| Compound | Space group | System | Method | Result |
|---|---|---|---|---|
| ZrTe | #187 | Ti_Zr, 25% Ti | GGA-PBE | electronic DOS in a window of about ±0.4 eV centered on the Fermi energy 0.390 states/eV per atom |
| Ba2Li2CS | #187 | V_C⁰, 24-atom cell, from the pure elements | PET-OMat-S (machine-learned potential) | E_f -1.0 eV |
| Nb2O3Se | #156 | Ta_Nb (3-fold site), under -3% of biaxial strain in the (0001) plane (on the ordered crystal's own axes), 25% Ta | PBE+D3(BJ) | a 2.973 Å; unit-cell parameter c 10.61 Å; average distance from the dopant site to its 3 nearest neighbors 2.049 Å; relative change in volume per atom 0.199 % |
| WMo2Si6 | #21 | (001)-oriented surface, 13.2 Å film | r²SCAN | work function Φ 4.1 eV |